DFT results

We ran r²SCAN+rVV10 on K3Dy2TmSe6 in C2/m and found that its nearest neighbours (Tm–Se) is 2.84 Å, its nearest neighbours (Dy–Se) is 2.87 Å and its nearest neighbours (K–Se) is 3.25 Å. When CuC4N10H10Cl2 in P-1, No. 2 is calculated with r²SCAN+rVV10, the nearest neighbours (N–H) is 1.02 Å, the nearest neighbours (C–H) is 1.09 Å, the nearest neighbours (N–N) is 1.30 Å, the nearest neighbours (C–N) is 1.33 Å, the nearest neighbours (Cu–N) is 1.96 Å and the nearest neighbours (Cu–Cl) is 2.32 Å. When Cs2ScV3F12 in R-3m, No. 166 is calculated with r²SCAN+U, the nearest neighbours (V–F) is 2.00 Å, the nearest neighbours (Sc–F) is 2.01 Å and the nearest neighbours (Cs–F) is 3.20 Å. When NaSn(CO3)(PO4) in P21/m, No. 11 is calculated with DFT (r2SCAN), the nearest neighbours (C–O) is 1.23 Å, the nearest neighbours (P–O) is 1.52 Å, the nearest neighbours (Sn–O) is 2.00 Å and the nearest neighbours (Na–O) is 2.35 Å. When Ti2Fe3As2 in R3m is calculated with DFT (r2SCAN), the nearest neighbours (Ti–Fe) is 2.39 Å and the nearest neighbours (Fe–As) is 2.40 Å. When Hf2CoRu5B2 in P4/mbm, No. 127 is calculated with DFT (r2SCAN), the nearest neighbours (Ru–B) is 2.19 Å, the nearest neighbours (Co–Ru) is 2.58 Å and the nearest neighbours (Hf–B) is 2.61 Å. We ran r²SCAN+rVV10 on Y2ScSb2 in P4/mbm, No. 127 and found that its nearest neighbours (Sc–Sb) is 3.01 Å and its nearest neighbours (Y–Sb) is 3.03 Å. We ran DFT (r2SCAN) on Ba3Sr5 in Cmmm, No. 65 and found that its nearest neighbours (Sr–Sr) is 4.35 Å and its nearest neighbours (Ba–Sr) is 4.37 Å. We ran r²SCAN+rVV10 on K3CeTh2Se6 in C2/m, No. 12 and found that its nearest neighbours (Th–Se) is 2.96 Å, its nearest neighbours (Ce–Se) is 3.02 Å and its nearest neighbours (K–Se) is 3.23 Å. When Hf2TiBi2 in Cmc21 is calculated with DFT (r2SCAN), the nearest neighbours (Hf–Bi) is 2.96 Å, the nearest neighbours (Ti–Bi) is 2.97 Å and the nearest neighbours (Hf–Ti) is 3.01 Å. When Sr4IrCl3 in P2/c is calculated with r²SCAN+rVV10, the nearest neighbours (Sr–Ir) is 2.84 Å and the nearest neighbours (Sr–Cl) is 2.95 Å. We ran DFT (r2SCAN) on BaRh2Sb2 in P4/nmm, No. 129 and found that its nearest neighbours (Rh–Sb) is 2.66 Å and its nearest neighbours (Ba–Rh) is 3.53 Å.